{"formula": "hydroxylated monoclinic HfO2(-111), with 2.3 terminal OH, 2.3 bridging OH and 2.3 H2O per nm²", "case": "surface Hf atom (bonded to 6 O, and to O of the adsorbate; 2.0 Å below the adsorbate-free surface's top heavy atom) beside intact adsorbed MoO2Cl2, coverage 0.76 per nm²", "xc": "HSE06 ΔSCF on r2SCAN+rVV10 geometries", "remark": "its lab check passed, but had no case like this; its calibration, in a metal, may not carry over; a bond of the surface opens; less sure for a transition metal in a compound", "Hf 4f7/2 binding energy (referenced to the vacuum level of the adsorbate-free surface, calibrated to one measured line) [eV]": 21.07}